Compound  Symmetry  System  Theory  Remark  Highest phonon wavenumber at q = 0 (without LO–TO splitting) [cm⁻¹]
BaBiSe<sub>3</sub>  Imma, orthorhombic  -  optB88-vdW  without LO-TO splitting  175
TaPt5  Cmmm  -  GGA-PBEsol  without LO-TO splitting  182
Ba<sub>3</sub>S<sub>2</sub>Se  P-3m1, trigonal  -  PET-OMat-S (machine-learned potential)  without LO-TO splitting  223
c-Zr3N4  I-43d  +2% biaxial strain in the (001) plane  GGA-PBEsol  without LO-TO splitting  644
FeHfInIr  F-43m, cubic  (110) plane strained biaxially by +1.2%  r²SCAN  without LO-TO splitting  221
As<sub>2</sub>B<sub>2</sub>BaO<sub>7</sub>  R32, rhombohedral  -  SevenNet-l3i5+D3(BJ) (machine-learned potential)  without LO-TO splitting  1120
LaLuO3  Pnma  +1% uniaxial strain along [100]  GGA-PBEsol  without LO-TO splitting  618
HfZrHg2  P4mm  -  MACE-MPA-0 (machine-learned potential)  without LO-TO splitting  165